When ordered SnPb3Se2.5TeS0.5 (space group Pm) is calculated with HSE06 hybrid DFT (remark: doubtful: it includes the strain energy of another functional's geometry), the ΔE_mix vs. Pm Sn2Pb6Se5Te3 and Pm Sn2Pb6Se5S3 is 2.959 meV atom⁻¹.